With DFT (r2SCAN), we obtain for CaZn2(PO4)2 (P-1) a number of electrons in occupied 3d states per Zn atom of 9.9, a VBM-referenced center of mass of the occupied Zn 3d partial DOS of -4.09 eV, a number of electrons in occupied 3p states per P atom of 1.0, a VBM-referenced center of mass of the occupied P 3p partial DOS of -5.03 eV, a number of electrons in occupied 2p states per O atom of 5.2 and a VBM-referenced center of mass of the occupied O 2p partial DOS of -2.86 eV.
Calculations on Mg2CoRuP2 (#72) with DFT (r2SCAN) yield a number of electrons in occupied 3d states per Co atom of 8.0, a normalized first moment of the occupied Co 3d projected density of states about EF of -2.22 eV, a number of electrons in occupied 4d states per Ru atom of 7.6, a normalized first moment of the occupied Ru 4d projected density of states about EF of -3.19 eV, a number of electrons in occupied 3p states per P atom of 4.1 and a normalized first moment of the occupied P 3p projected density of states about EF of -4.94 eV.
With DFT (r2SCAN), we obtain for CaMg2Cu4 (#139) a number of electrons in occupied 3d states per Cu atom of 9.9 and a normalized first moment of the occupied Cu 3d projected density of states about EF of -2.98 eV.
With DFT (r2SCAN), we obtain for YMnFeP2 (I-4m2) a number of electrons in occupied 4d states per Y atom of 2.3, a number of electrons in occupied 3d states per Mn atom of 5.9, a normalized first moment of the occupied Mn 3d projected density of states about EF of -2.66 eV, a number of electrons in occupied 3d states per Fe atom of 6.9, a normalized first moment of the occupied Fe 3d projected density of states about EF of -2.57 eV and a number of electrons in occupied 3p states per P atom of 3.8.
With DFT (r2SCAN), we obtain for MnPdRhS4 (#74) a number of electrons in occupied 3d states per Mn atom of 5.3, a normalized first moment of the occupied Mn 3d projected density of states about EF of -3.52 eV, a number of electrons in occupied 4d states per Pd atom of 9.0, a normalized first moment of the occupied Pd 4d projected density of states about EF of -2.81 eV, a number of electrons in occupied 4d states per Rh atom of 7.8 and a normalized first moment of the occupied Rh 4d projected density of states about EF of -2.93 eV.
Calculations on NASICON-type RbSn2(PO4)3 with DFT (r2SCAN) yield a number of electrons in occupied 3p states per P atom of 1.1, a VBM-referenced center of mass of the occupied P 3p partial DOS of -4.81 eV, a number of electrons in occupied 2p states per O atom of 5.1 and a VBM-referenced center of mass of the occupied O 2p partial DOS of -2.46 eV.
Calculations on La3IrIn3Si2 (#189) with DFT (r2SCAN) yield a number of electrons in occupied 5d states per La atom of 2.2, a normalized first moment of the occupied La 5d projected density of states about EF of -2.47 eV, a number of electrons in occupied 4f states per La atom of 0.2, a normalized first moment of the occupied La 4f projected density of states about EF of -1.89 eV, a number of electrons in occupied 5d states per Ir atom of 8.0 and a normalized first moment of the occupied Ir 5d projected density of states about EF of -2.55 eV.
Calculations on PdAu2Bi2 (C2/m) with DFT (r2SCAN) yield a number of electrons in occupied 6p states per Bi atom of 3.1 and a normalized first moment of the occupied Bi 6p projected density of states about EF of -3.46 eV.
With r2SCAN+rVV10, we obtain for C9H6Br3N (P-1) a number of electrons in occupied 4p states per Br atom of 5.0 and a VBM-referenced center of mass of the occupied Br 4p partial DOS of -3.16 eV.
Calculations on Sc3RhB7 (Cmcm) with DFT (r2SCAN) yield a number of electrons in occupied 3d states per Sc atom of 1.8, a normalized first moment of the occupied Sc 3d projected density of states about EF of -2.85 eV, a number of electrons in occupied 4d states per Rh atom of 7.9, a normalized first moment of the occupied Rh 4d projected density of states about EF of -4.66 eV, a number of electrons in occupied 2p states per B atom of 2.6 and a normalized first moment of the occupied B 2p projected density of states about EF of -4.62 eV.
Calculations on La2CuAgAs2O2 (#115) with DFT (r2SCAN) yield a number of electrons in occupied 5d states per La atom of 1.4, a normalized first moment of the occupied La 5d projected density of states about EF of -3.75 eV, a number of electrons in occupied 4f states per La atom of 0.2, a normalized first moment of the occupied La 4f projected density of states about EF of -2.77 eV, a number of electrons in occupied 3d states per Cu atom of 9.7 and a normalized first moment of the occupied Cu 3d projected density of states about EF of -2.73 eV.
Calculations on Sc3SbTe2 (#15) with r2SCAN+rVV10 yield a number of electrons in occupied 5s states per Te atom of 1.7, a normalized first moment of the occupied Te 5s projected density of states about EF of -12.81 eV, a number of electrons in occupied 5p states per Te atom of 4.7 and a normalized first moment of the occupied Te 5p projected density of states about EF of -4.48 eV.
Calculations on K5AlW6O22 (#5) with DFT (r2SCAN) yield a number of electrons in occupied 2p states per O atom of 4.9 and a VBM-referenced center of mass of the occupied O 2p partial DOS of -2.09 eV.
Calculations on Cs2RuCl5F (#107) with r2SCAN+rVV10 yield a number of electrons in occupied 5p states per Cs atom of 6.0, a VBM-referenced center of mass of the occupied Cs 5p partial DOS of -6.97 eV, a number of electrons in occupied 4d states per Ru atom of 6.1, a VBM-referenced center of mass of the occupied Ru 4d partial DOS of -3.52 eV, a number of electrons in occupied 3p states per Cl atom of 5.5 and a VBM-referenced center of mass of the occupied Cl 3p partial DOS of -2.66 eV.
Calculations on La2YCu2Ga2 (#166) with DFT (r2SCAN) yield a number of electrons in occupied 5d states per La atom of 2.4, a normalized first moment of the occupied La 5d projected density of states about EF of -1.60 eV, a number of electrons in occupied 4f states per La atom of 0.2, a normalized first moment of the occupied La 4f projected density of states about EF of -0.98 eV, a number of electrons in occupied 4d states per Y atom of 2.1 and a normalized first moment of the occupied Y 4d projected density of states about EF of -2.30 eV.
With DFT (r2SCAN), we obtain for Ba5Sr (#8) a number of electrons in occupied 5p states per Ba atom of 6.0 and a normalized first moment of the occupied Ba 5p projected density of states about EF of -14.71 eV.
Calculations on CrAsO4 (#74) with r2SCAN+U yield a number of electrons in occupied 2p states per O atom of 5.0 and a VBM-referenced center of mass of the occupied O 2p partial DOS of -3.35 eV.
With DFT (r2SCAN), we obtain for CoNiRh4 (C2/m) a number of electrons in occupied 3d states per Co atom of 7.6, a normalized first moment of the occupied Co 3d projected density of states about EF of -2.89 eV, a number of electrons in occupied 3d states per Ni atom of 8.7, a normalized first moment of the occupied Ni 3d projected density of states about EF of -2.02 eV, a number of electrons in occupied 4d states per Rh atom of 8.2 and a normalized first moment of the occupied Rh 4d projected density of states about EF of -3.11 eV.
Calculations on PuMn2Si2 (#139) with DFT (r2SCAN) yield a number of electrons in occupied 3p states per Si atom of 3.0 and a normalized first moment of the occupied Si 3p projected density of states about EF of -3.25 eV.
With DFT (r2SCAN), we obtain for LaPd2Zn10 (#69) a number of electrons in occupied 5d states per La atom of 3.1, a normalized first moment of the occupied La 5d projected density of states about EF of -2.17 eV, a number of electrons in occupied 4f states per La atom of 0.2, a normalized first moment of the occupied La 4f projected density of states about EF of -1.92 eV, a number of electrons in occupied 4d states per Pd atom of 9.5 and a normalized first moment of the occupied Pd 4d projected density of states about EF of -3.32 eV.
With DFT (r2SCAN), we obtain for CeMgPt (#189) a number of electrons in occupied 5d states per Ce atom of 2.4, a normalized first moment of the occupied Ce 5d projected density of states about EF of -2.40 eV, a number of electrons in occupied 4f states per Ce atom of 1.2, a normalized first moment of the occupied Ce 4f projected density of states about EF of -0.26 eV, a number of electrons in occupied 5d states per Pt atom of 9.1 and a normalized first moment of the occupied Pt 5d projected density of states about EF of -3.50 eV.
Calculations on LaRhPt4 (#65) with DFT (r2SCAN) yield a number of electrons in occupied 5d states per Pt atom of 8.9 and a normalized first moment of the occupied Pt 5d projected density of states about EF of -3.38 eV.
Calculations on W2MoTe4Se2 (P-6m2) with r2SCAN+rVV10 yield a number of electrons in occupied 5p states per Te atom of 4.1, a VBM-referenced center of mass of the occupied Te 5p partial DOS of -3.28 eV, a number of electrons in occupied 4p states per Se atom of 4.2 and a VBM-referenced center of mass of the occupied Se 4p partial DOS of -3.83 eV.
Calculations on Pb2O(OH)I (C2/m) with r2SCAN+rVV10 yield a number of electrons in occupied 6s states per Pb atom of 1.8, a VBM-referenced center of mass of the occupied Pb 6s partial DOS of -6.41 eV, a number of electrons in occupied 6p states per Pb atom of 1.1, a VBM-referenced center of mass of the occupied Pb 6p partial DOS of -3.07 eV, a number of electrons in occupied 2p states per O atom of 4.9 and a VBM-referenced center of mass of the occupied O 2p partial DOS of -3.42 eV.